O vacancy with 2 H atoms added near the interface between orthorhombic Hf0.5Zr0.5O2(100) and amorphous Al2O3, 0.0 Å from interface 1 on the amorphous Al2O3 side by HSE (remark: one site in one model; the glass itself may hold the carrier; this method missed its lab check) => trap level Et(0/-2) referenced to EV of orthorhombic Hf0.5Zr0.5O2 5.24 eV
bare monoclinic HfO2(001), surface Hf atom (bonded to 6 O, and to O of the adsorbate; 1.1 Å below the adsorbate-free surface's top heavy atom) beside intact adsorbed H2O, coverage 0.95 per nm² by PBEsol ΔSCF on r2SCAN+rVV10 geometries (remark: its lab check passed, but had no case like this; the surface is metastable, as it has a lower form; at best metastable, as a reacted form is lower; less sure for a transition metal in a compound) => hafnium 4f7/2 core-electron binding energy shift (ΔCEBE) from the same level in the substrate 0.14 eV
Pt(CH3)3Cp adsorbed on Si-terminated PtSi(011) (axes b < a < c) precovered with 5.7 Cl per nm², slab cell with a surface area of 1.58 nm² by r2SCAN+rVV10//rev-vdW-DF2 (remark: the same calculation in rev-vdW-DF2 missed its lab check on clean surfaces; it binds differently on the clean surface) => adsorption energy difference from the bare surface (positive if weaker) 0.57 eV
amorphous multicomponent oxide with In, Ga and Zn cations in a mole ratio of 3:2:1, metal atom (of those within 4 Å) whose 1s level changes most at an O vacancy (charge +2) by HSE06 ΔSCF on r2SCAN geometries (remark: not checked against measurements; a learned potential made the glass; without the cell's charged background, about 0.2 eV higher per unit of positive charge; some sites aren't minima in HSE06; some sites include a lasting rearrangement of the glass) => avg. ΔBE(In 3d) (18 In sites, vs. mean In BE of the defect-free film) 0.49 eV, ΔEB(In 3d) relative to the In average in the defect-free film (minimum of 18 In sites) 0.17 eV, maximum ΔEB(In 3d) over 18 In-occupied sites, referenced to the mean for In in the defect-free film 0.83 eV
monoclinic Ga2O3, cobalt at the gallium position, 6-fold O-coordinated Ga site, mean distance 2.00 Å, total magnetic moment 1 μB for q = +1 and 0 μB for q = 0 by r²SCAN (remark: the spin is unsure; a lower electronic state was found; such energies were too low in their lab check) => vertical luminescence energy for conduction-band electron capture, initial defect charge +1 1.74 eV, vertical photoionization energy for electron emission from charge state 0 2.99 eV
gas-phase reaction Hf(NH2)I3 + NH3 → Hf(NH2)2I2 + HI by ωB97X-D3(BJ) => length of the reacting Hf–I bond in the first reactant 2.67 angstrom, MBO(Hf–I) for the reacting bond in the first reactant 1.16, atomic charge of Hf in the first reactant from Hirshfeld population analysis 0.51 e, d(H–N) of the reacting bond in the second reactant 1.01 angstrom, MBO(H–N) for the reacting bond in the second reactant 1.00
O vacancy near the interface of SiO2 on the polar faces of GaN, 6.1 Å into the amorphous SiO2 from interface 1, the Ga face, (0001), of GaN against SiO2, total charge 0, reaction: Si-Si + a free H atom → Si• + H-Si, or a bridge of H by r²SCAN (remark: one path at one site in one model; a doubtful saddle; no saddle lies above both ends; not checked against measurements) => transition-state energy relative to the neutral site plus a free H atom -0.09 eV
a-InGaZnO4 cooled at a rate of 3 × 10¹² K/s, O atom (bonded to 3 In and 1 Ga; 3.21 Å from the defect) at an O vacancy (charge +2; the missing O was bonded to 2 In and 1 Ga; nearest metals In at 2.0 Å, Ga at 2.1 Å, Ga at 2.5 Å, In at 2.7 Å and Ga at 3.3 Å) by r²SCAN (remark: not checked against measurements; a learned potential made the glass; without the cell's charged background, about 0.2 eV higher per unit of positive charge; with the core hole its sign may differ) => ΔEB(O 1s, initial state) with respect to the pristine-film O average 0.13 eV, initial-state O 1s core-level binding energy shift relative to the same atom in the defect-free structure -0.08 eV
amorphous gallium zinc oxide with an atomic Ga:Zn ratio of 2:1, Ga atom (bonded to 4 O; 3.47 Å from the defect) at interstitial H (charge -1; as a hydroxyl; nearest metals Ga at 2.5 Å, Ga at 2.5 Å, Ga at 2.6 Å, Ga at 3.0 Å and Ga at 3.1 Å) by LAK on r2SCAN geometries (remark: such values missed their lab check; a learned potential made the glass; metals trap two of the electrons; includes a lasting rearrangement of the glass; the sign means little, as η is near 1) => ⁷¹Ga C_Q 14.3 MHz
bare α-Al2O3(0001), C atom (bonded to 2 H, N and C; one of 2 alike) of intact adsorbed HNEt2, coverage 0.73 per nm² by HSE06 ΔSCF on r2SCAN+rVV10 geometries => C 1s BE (vs. E_vac of the adsorbate-free surface, one-point calibration to experiment) 291.59 eV
hydroxyl-covered monoclinic ZrO2(-111) with a bridging OH density of 4.5 × 10¹⁴ cm⁻², S atom (bonded to H and C, and to Zr of the surface) of intact adsorbed PhSH, adsorption density 0.75 nm⁻² by HSE06 ΔSCF on r2SCAN+rVV10 geometries (remark: not checked against measurements; at best metastable, as a reacted form is lower) => core-level S 2p3/2 binding-energy shift (relative to S bonded to H and C in gaseous PhSH) -0.52 eV
wurtzite AlN in P63mc, Be on Al's site next to Zn on Al's site, charge +1, spin 3/2, about Cs symmetry, nucleus: Al with 4 N at 1.87 to 1.89 Å, 1.89 Å from the atom with the most spin by HSE (remark: a lower, rearranged state exists; a state with opposed spins is lower; the ground state is unsure; the isotropic part lacks core polarization) => smallest-magnitude principal component of A(²⁷Al) -7.34 MHz, aluminum-27 A-tensor principal value ranked second by magnitude -8.12 MHz, largest-magnitude principal component of A(²⁷Al) -8.35 MHz
S in place of Ti at the coincidence-lattice heterointerface of C54 TiSi2(001) and N-terminated wurtzite AlN(000-1), substituting for Ti 1.8 Å from the interface plane, 1 solute per 0.79 nm², 4:9 surface-cell match, 0.1° rotation, AlN strained 2.5% and 1.9%, a < b < c setting by r²SCAN (remark: not checked against measurements; an idealized interface, with no sites tried inside the AlN; the solute relaxes over 1 Å off that site) => impurity segregation energy with respect to a substitutional lattice site in bulk TiSi2 (negative if bound) -2.04 eV
ZrO2:(Sr,W) in the polar Pca2₁ phase, on 3.12% and 3.12% of cation sites respectively, zero stress, single Zr30SrWO64 SQS, homogeneous polarization switching via Pbcm, O ions crossing the cation planes by r2SCAN+rVV10 => volume per cation at the transition state 33.36 Å3, theoretical energy band gap (at the transition state) 2.84 eV
gaseous TiOI2, name: diiodooxotitanium by G0W0@ωB97X-D3(BJ)//ωB97X-D3(BJ) (remark: not checked against measurements) => vertical ionization energy from occupied level 7 (counted from the HOMO, degenerate levels as one) 13.3 eV, vertical ionization energy from occupied level 8 (counted from the HOMO, degenerate levels as one) 13.4 eV, vertical ionization energy from occupied level 9 (counted from the HOMO, degenerate levels as one) 21.0 eV, vertical ionization energy from occupied level 10 (counted from the HOMO, degenerate levels as one) 28.0 eV
amorphous In-Ga-Zn oxide (In:Ga:Zn = 1:4:1), Zn atom (bonded to 4 O; 2.44 Å from the defect) at interstitial H (charge +1; as a hydroxyl; nearest metals Ga at 2.4 Å, Ga at 2.4 Å, Zn at 2.4 Å, Ga at 2.8 Å and Zn at 3.1 Å) by LAK on r2SCAN geometries (remark: such values missed their lab check; a learned potential made the glass) => nuclear quadrupole coupling constant C_Q of ⁶⁷Zn -35.1 MHz
Al2O3 on the cation-terminated In0.5Ga0.5As(001) surface, Ga dangling bond (backed by two As and one O) with added F (charge 0; 0.1 Å into the In0.5Ga0.5As from the interface; nearest its centre are F at 0.9 Å, Ga at 0.9 Å and O at 2.4 Å) in a stack by PBEsol on HSE06 geometries (remark: atoms' shifts narrowly missed their lab check; one small model of the interface; the alloy is an ordered stand-in) => initial-state shift in the 2p binding energy of one aluminum atom caused by the defect centered 4.1 Å away -0.08 eV, initial-state shift in the 3d binding energy of one indium atom caused by the defect centered 4.3 Å away 0.05 eV, initial-state shift in the 1s binding energy of one oxygen atom caused by the defect centered 4.5 Å away -0.05 eV, initial-state shift in the 2p binding energy of one gallium atom caused by the defect centered 4.7 Å away 0.03 eV, initial-state shift in the 2p binding energy of one aluminum atom caused by the defect centered 4.7 Å away -0.03 eV, initial-state shift in the 1s binding energy of one oxygen atom caused by the defect centered 4.9 Å away 0.00 eV
near-interface O vacancy with 2 N substituted for 2 O beside it, for amorphous Al2O3 on amorphous InGaZnO4, 6.4 Å from interface 1 on the amorphous InGaZnO4 side by HSE (remark: one site in one model) => spin-only total magnetic moment of the supercell, charge state +6 0.00 μ_B
alpha-quartz SiO2 in P3221, copper interstitial paired with aluminum at the silicon position, energetically preferred configuration in each charge state by DD-r2SCAN (remark: not checked against measurements) => (+1/0) charge transition level above the VBM 4.79 eV, d(ET − EV)/dp, +1/0 level 41 meV/GPa, pressure dependence of the (+1/0) level depth below EC, d(EC − ET)/dP 88 meV/GPa
Sb2Te3, recoiling Sb atom, tetradymite structure, PKA bonded to 6 Te, 140-atom supercell at 0 K, r2SCAN+rVV10 lattice, recoil along [-1 0.13 0.87 0.07], 18° from the nearest bond direction, impact parameter 0.9 Å with the Te atom 2.8 Å ahead by r2SCAN molecular dynamics (remark: not checked against measurements; from the kinematics of one head-on collision with a free atom) => E_min of H ions to transfer Ed (any surviving defect) 955 eV, E_min of He ions to transfer Ed (any surviving defect) 252 eV, E_min of B ions to transfer Ed (any surviving defect) 104 eV, E_min of F ions to transfer Ed (any surviving defect) 66.6 eV, E_min of Ar ions to transfer Ed (any surviving defect) 41.8 eV, E_min of As ions to transfer Ed (any surviving defect) 33.0 eV
wurtzite ZnO in P63mc, Bi on Zn's site, net spin 0 μB at charge +3 and 1 μB at charge +2 by DD-r2SCAN (remark: one vibration describes it poorly; such values missed their lab check) => S (q = +3, from the q = +2 geometry) 35, effective phonon frequency ħΩ for charge state +3 in the +3/+2 configuration coordinate diagram 28 meV, S (q = +2, from the q = +3 geometry) 37, effective phonon frequency ħΩ for charge state +2 in the +3/+2 configuration coordinate diagram 29 meV, photoluminescence linewidth at 0 K for recombination of a conduction-band electron with the defect in charge state +3 0.37 eV
dissociation of adsorbed (CH3)3CNH2 into adsorbed CH3C(CH2)(CH3)NH2 and H on Ir(111) at an EtCp precoverage of 1.9 nm⁻², slab cell with a surface area of 1.61 nm² by harmonic transition-state theory on r2SCAN+rVV10//rev-vdW-DF2 (remark: the same calculation in rev-vdW-DF2 missed its lab check on clean surfaces' barriers; any barrier to entering the layer is left out; may be too fast, as any rise to the separated fragments isn't counted) => log10 of the reactive sticking coefficient at 300 °C, neglecting site blocking by the layer 0.0
H/Si0.5Ge0.5(100)-(2×1) at a coverage of one H on each dimer atom, etch step (*Ge)(*Si)(*SiH)GeH + H(g) → (*Ge)(*SiH)GeH2 + *Si• (H• breaking the Ge-Si back bond, from the Ge side), at a site with one Ge that starts bonded to H at 1.54, Si at 2.40, Si at 2.46 and Ge at 2.44 Å, whose 2.40 Å bond breaks, 1.22 nm² cell by rev-vdW-DF2//r2SCAN+rVV10 (remark: not checked against measurements; one random arrangement of the alloy) => E(product) − E(separated reactants) -1.00 eV
surface reaction Ta(CH3O)4(NH2)* → Ta(CH3O)4* + NH2* on the N termination of ε-phase TaN(10-11) by rev-vdW-DF2 (remark: this method missed its lab check; a bond is so stretched that an adsorbate may be little more than its pieces) => ETS − EIS, with the adsorbed reactant as initial state 0.65 eV
wurtzite-structure GaN containing 16.7 at.% magnesium and 16.7 at.% silicon relative to total cations, ε = 0% (biaxial), (0001) film, Ga32Mg8Si8N48 SQS supercell, collective wurtzite-to-wurtzite inversion via the layered-hexagonal geometry by r2SCAN+rVV10 => volume per cation at the transition state 21.33 Å3, ratio of lattice constants c/a at the transition state 1.554, theoretical energy band gap (at the transition state) 2.14 eV
an SnS-type monolayer of PbSnS2 (Sn and S above, Pb and S below), in a form with the polar displacement along the diagonal, on its own relaxed lattice by GGA-PBEsol (remark: not checked against measurements) => energy relative to the polar phase 0.63 meV per 4-atom cell
aniline adsorbed on bare β-Si3N4(10-10), 0.76 intact molecules per nm² by ωB97M-V//r2SCAN+rVV10 (remark: not checked against measurements; at best metastable, as a reacted form is lower in r2SCAN+rVV10; a bond of the surface opens) => E_slab+ads − E_slab − E_ads,free -2.80 eV
reaction Ti(N(CH3)2)3(Cp)* + H* → Ti(N(CH3)2)3* + CpH* on Si-terminated TiSi(210) (axes b < c < a) by r2SCAN+rVV10//rev-vdW-DF2 (remark: the same calculation in rev-vdW-DF2 missed its lab check; the path may rise further; a lower path, on which other bonds change too, may exist; an H atom lies under the surface at this top, so a lower path may exist; only an estimate, as no saddle converged) => E_act vs. separately adsorbed reactants 1.01 eV
amorphous gallium zinc oxide with an atomic Ga:Zn ratio of 1:2, Ga atom (bonded to 4 O; 3.57 Å from the defect) at interstitial H (charge -1; as a hydroxyl; nearest metals Zn at 2.3 Å, Zn at 2.4 Å, Zn at 2.4 Å, Zn at 2.7 Å and Ga at 2.9 Å) by HSE06 on r2SCAN geometries (remark: such values missed their lab check; a learned potential made the glass; it may ionize in a larger cell; metals trap two of the electrons, and in HSE06 such forms are almost never as stable as charge +1; includes a lasting rearrangement of the glass) => ⁷¹Ga C_Q 8.8 MHz
interstitial H in amorphous In-Ti-O with an In/Ti atomic ratio of 5/1 by DD-PBE0 (remark: a learned potential made the glass; not checked against measurements; some of its traps are shallow in r2SCAN, and may ionise in a larger cell) => site-to-site spread (1σ) in the energy of an OH group next to two trapped electrons, referenced to the hydride, for charge state -1 0.41 eV
reaction SiH3CH3* → CH3* + SiH3* on Si-terminated CoSi2(111) precovered with 4.0 (Cp) per nm², slab cell with a surface area of 1.49 nm² by harmonic transition-state theory on rev-vdW-DF2 (remark: this method missed its lab check on clean surfaces' barriers; the layer has a lower arrangement that the search missed; the barrier may be too high, as the path starts above the reactants' lowest state; a structure isn't fully relaxed; the barrier may be too low, as DFT didn't follow the whole path) => log10(k1/s⁻¹), forward step, T = 200 °C -14.4, log10(k1/s⁻¹), forward step, T = 300 °C -9.5, log10(k1/s⁻¹), forward step, T = 400 °C -6.0, log10 of the reactive sticking coefficient at 300 °C, neglecting site blocking by the layer -22.0
pristine TiN(100) surface, reaction B2H6 → H* + B2H5* (dissociative adsorption), in-plane supercell area 1.16 nm² by transition-state theory on RPBE//r2SCAN+rVV10 (remark: r2SCAN+rVV10 missed its lab check on barriers; a lower path may exist) => log10 of the number of barrier crossings per second per free site from the gas at 1 Torr, 100 °C -21.2, log10 of the number of barrier crossings per second per free site from the gas at 1 Torr, 200 °C -16.3, log10 of the number of barrier crossings per second per free site from the gas at 1 Torr, 300 °C -13.1, log10 of the number of barrier crossings per second per free site from the gas at 1 Torr, 400 °C -10.7